Simulation summary

Cu2ZnO4 (I4_1/a, no. 88), (001) biaxial strain, ε = +1.2% by PET-MAD-S 1.6 (machine-learned potential) => energy relative to the unstrained cell 2.453 meV/atom, mean in-plane stress, positive in tension 3.307 GPa
Au2GeSe3 (Cmc2_1, no. 36), (100) biaxial strain, ε = -0.75% by HSE06+D3(BJ) => calculated smallest direct gap 1.869 eV
Mg2CdZnSe4 (Cm, no. 8) by PET-MAD-S 1.6 (machine-learned potential) => formation energy -1.14 eV per atom
La6P2SbAs3 (Cm, no. 8) by PET-OMat-S (machine-learned potential) (remark: without LO-TO splitting) => highest zone-center phonon 231 cm⁻¹
LaMnWO6 (Cc, no. 9) by r2SCAN meta-GGA => largest spin moment on one atom 3.730 μB
NiLu2S4 (Fd-3m, no. 227) by WC (remark: not the ground state) => density of states within about 0.4 eV of the Fermi level 0.601 states/eV per atom, spin polarisation near the Fermi level -63.88 %, largest spin moment on one atom 1.109 μB
V6IrCo (I4/mmm, no. 139) by MACE-MPA-0 (machine-learned potential) => lowest optical phonon at the zone centre (negative if imaginary) 115.5 cm⁻¹
Mn3Ge (Pm-3n) by MACE-MPA-0 (machine-learned potential) => formation energy -0.07 eV per atom
B2 PdAl (Pm-3m, no. 221) by r2SCAN+rVV10 => density of states within about 0.2 eV of the Fermi level 0.298 states/eV per atom, mean Fermi velocity 11.02 10⁵ m/s
AgAu5Sn4Sb4 (P-1), at 4 GPa by SOGGA => density of states within about 0.4 eV of the Fermi level 0.368 states/eV per atom
In6S2Se2Te5 (C2/m, no. 12) by HSE06+D3(BJ) => calculated band gap 0.00 eV
Hf2S (P63/mmc) by r2SCAN-L => density of states within about 0.2 eV of the Fermi level 0.448 states/eV per atom